First-principles data

Crystal & System & Method & Remark & Shortest distance from the molecule's N to the surface's Ru [Å] & Shortest distance from the molecule's H to the surface's O [Å] & Net Bader charge of the adsorbed molecule [e] \\
\hline
bare Ru(0001) surface & NH3 adsorbed on a full inhibitor layer of acetic acid (bound by AcOH → C2H3O2* + ½ H2; 7.6 per nm²), A = 1.57 nm² per cell & r²SCAN+rVV10 & includes a rearrangement of the surface & 2.11 & 1.82 & 0.19 \\